DFT results

When the O interstitial near the interfaces of a HfO$_{2}$/SiO$_{2}$/Si(001) gate stack (3.5 Å into the Si from interface 1, the upper (001) face of Si against SiO2, bonded to 2 Si at charge 0, Fermi level at the VBM of Si, against O2 molecules) is calculated with r2SCAN (remark: one site in one model; not converged with the cell's size; not checked against measurements), the formation energy (q = 0) is -3.17 eV.

When the gas-phase reaction GeH3(NEtMe) → GeH4 + MeN=CHMe is calculated with PBE0-D3(BJ) (remark: not checked against measurements), the H$_{TS}$ − H$_{reactants}$ at 298 K, single step is 295.9 kJ/mol and the molar entropy of activation for one step at 298 K and 1 bar is 2 J/(mol K).

When a $\mathrm{Hf_{i}}$ center in monoclinic HfO$_{2}$ (net spin 0 μB at charge 0 and 1 μB at charge -1) is calculated with HISS (remark: a lower electronic state was found; from an extrapolated curve; such barriers missed their lab check, and real ones can be far lower), the classical barrier to electron trapping by the defect in charge state 0, from configuration-coordinate curves is 0.03 eV and the Marcus barrier for conduction-band electron capture by the 0 charge state is 0.01 eV.

When the Si(NHSiH$_{3}$)$_{2}$(OH)-OSiH$_{3}$ + HF$_{2}$⁻ reaction in water (Si–O cleavage, silicon oxynitride cluster model) (3 further explicit waters, etchant at 1 mol/L, associative path) is calculated with r2SCAN-D4/SMD//B3LYP-D4 (remark: this method missed its lab check), the ΔG of the reactant complex vs. separated reactants (25 °C) is 13.7 kJ/mol, the Gibbs free energy of the first transition state (Si-F bond formation) relative to the separated reactants at 25 °C is 40.6 kJ/mol, the ΔG of the adduct intermediate with respect to the separate reactants at 25 °C is 21.3 kJ/mol, the free-energy change from the separated reactants to the second transition state (Si–O bond scission accompanied by hydrogen transfer) at 25 °C is 37.7 kJ/mol and the ΔG of the product complex vs. separated reactants (25 °C) is 0.8 kJ/mol.

When hexagonal Ru$_{6}$ScP$_{4}$ (P$\bar{6}$m2, No. 187) (r2SCAN structure) is calculated with LAK + Boltzmann transport with a constant mean free path (remark: the same calculation in r2SCAN missed its lab check; so anisotropic that a polycrystal's value can lie far from the mean), the 295 K Hall concentration (unsigned, from the mean Hall coefficient) is 7.54 ×10²² cm⁻³ and the Hall mobility per nm of mean free path at 295 K is 0.409 cm² V⁻¹ s⁻¹.

When N on Sb's site in zinc-blende GaSb (F-43m) is calculated with r2SCAN+rVV10 with HSE06 band edges (remark: a lower state may be missing; a further charge may be stable), the most positive stable charge state is 0.00 e.

We ran CCSD(T)//ωB97X-D3(BJ) on the gas-phase ion-pair dissociation e⁻ + NI$_{3}$ → NI$_{2}$⁺ + I⁻ + e⁻ (remark: not checked against measurements; a ground state's spin is unsure) and found that its thermochemical threshold E$_{th}$(0 K) is 6.98 eV.

When the reaction CH3C(CH2)CHC(CH3)CH2O* → CH3C(CH)CHC(CH3)CH2O* + H* on Ru(10-11) is calculated with harmonic transition-state theory on RPBE//rev-vdW-DF2, the log10 k$_{fwd}$ (s⁻¹) at 200 °C is 7.6, the log10 k$_{fwd}$ (s⁻¹) at 300 °C is 8.5, the log10 k$_{fwd}$ (s⁻¹) at 400 °C is 9.1 and the log10 of the backward rate constant in site⁻¹ s⁻¹ at 300 °C and unit coverages is 3.8.

We ran r2SCAN+rVV10 on the Cl$_{2}$/amorphous InGaZnO$_{4}$ adsorption system with a bare substrate (coverage 0.86 per nm², reacted: split into Cl (on Zn) and Cl (on O and Zn), 1 Cl-Cl bond opened) (remark: not checked against measurements; one small patch, and a learned potential made the glass; other products may be lower) and found that its energy of reactive adsorption from the gas phase, negative for exothermic adsorption is -1.80 eV.

When the first transition state in the aqueous cleavage of the Si-O bond of Si(OH)2-O in the ring Si(OH)2O(Si(OH)2O) (a cluster model of strained SiO2) by HF with H3O⁺ (3 further explicit waters, etchant at 1 mol/L, its parts already together, associative path; at this point: Si-F forms and 2 H transfers) is calculated with ωB97M-V/SMD//B3LYP-D4, the Wiberg bond index of the Si–O bond to the leaving group is 0.65, the IAO charge on the central Si atom is 1.93 e, the partial charge on the leaving oxygen from intrinsic atomic orbital analysis is -1.03 e and the Wiberg index for the partially formed Si-F bond is 0.16.

When gaseous AlH(vinyl)⁺ (singlet, cation of: hydrido(vinyl)aluminium) is calculated with ωB97X-D3(BJ), the r(Al-H) (center to ligand) is 1.551 Å, the r(Al-C) (center to ligand) is 1.879 Å and the C–Al–H interatomic angle is 177 °.

We ran LAK ΔSCF on r2SCAN geometries on an In atom (with a share of the trapped electrons; neighbours O at 2.18, 2.20, 2.25 and 2.29 Å; nearest metal In at 2.93 Å; 4.2 Å from the defect) at interstitial H (charge -1; as a hydroxyl; nearest metals In at 2.6 Å, In at 2.7 Å, In at 3.0 Å, In at 3.2 Å and In at 3.2 Å) in amorphous In$_{2}$O$_{3}$ (remark: not checked against measurements; a learned potential made the glass; it may ionize in a larger cell; metals trap two of the electrons, and in HSE06 such forms are almost never as stable as charge +1; includes a lasting rearrangement of the glass; without the cell's charged background, about 0.2 eV higher per unit of positive charge) and found that its In 3d XPS binding energy shift vs. the mean over In atoms in the defect-free film is -0.28 eV.